Compound & Space group & Method & Remark & Formation energy [eV per atom] \\
\hline
La4S4TeSe & C2/m, monoclinic & r2SCAN+D4+SOC & - & -2.37 \\
TaWGeSi3 & P4mm, tetragonal & BEEF-vdW & - & -0.24 \\
Ta-Ru compound TaRu3 & P6_3/mmc, hexagonal & MACE-MPA-0 (machine-learned potential) & - & -0.20 \\
niobium vanadium copper germanide NbVCu2Ge4 & P4mm, tetragonal & DFT-HSE06 & doubtful: it includes the strain energy of another functional's geometry & -0.24 \\
Ga7NAs6 & R3m, rhombohedral & DFT-r2SCAN & - & -0.33 \\
In7PSb6 & I-4m2, tetragonal & DFT (LDA) & - & -0.08 \\
Hf3TiN4 & P4/mmm & mBEEF & - & -1.81 \\
Nb-Ru-Ir compound Nb3Ru4Ir & I4/mmm, tetragonal & DFT-r2SCAN & - & -0.20 \\
BaZnAsF & P4/nmm, tetragonal & PBEsol+D3(BJ) & doubtful: it includes the strain energy of another functional's geometry & -1.93 \\
SbInS3 & R3c & DFT-PBEsol & - & -0.40 \\
Ca-Pd-Zn-Cd compound Ca4Pd4ZnCd & C2/m, monoclinic & PET-OMat-S (machine-learned potential) & - & -0.68 \\
CdBe4S2Se3 & Imm2, orthorhombic & DFT-PBEsol & - & -0.81 \\
TiMo2Si2C5 & R3m, rhombohedral & AM05 & doubtful: it includes the strain energy of another functional's geometry & 0.13 \\
BeCu2Br2Cl2 & Fmm2, orthorhombic & DFT-r2SCAN & - & -0.91 \\
Na2MgZnSTe2 & Cm, monoclinic & DFT-PBEsol & - & -0.85 \\
BiIn2SbTe6 & Cm, monoclinic & OFR2 & doubtful: it includes the strain energy of another functional's geometry & -0.26 \\
B7P2Bi3Sb2 & R3m, rhombohedral & GAM & - & 0.68 \\
CsRbNaIrCl6 & F-43m, cubic & MACE-MPA-0+D3(BJ) (machine-learned potential) & - & -1.58 \\
Ca3Sn2PbSe6 & C2/m & DFT-HSE06 & - & -1.34 \\
Ti-Au-Zn-Ga compound TiAuZnGa & Pmmm, orthorhombic & RPA@r2SCAN & - & -0.35 \\
ZrSi3C4 & P-4m2, tetragonal & RPA@r2SCAN & - & -0.11 \\
Y-Rh-Ag compound Y3Rh2Ag & P4/mmm, tetragonal & rev-vdW-DF2 & - & -0.70 \\
MgAl2Se4 & R-3m & rev-vdW-DF2 & - & -0.99 \\
Ti-Pd-Rh-Ga compound TiPdRhGa & I-4m2, tetragonal & DFT-PBEsol & - & -0.80 \\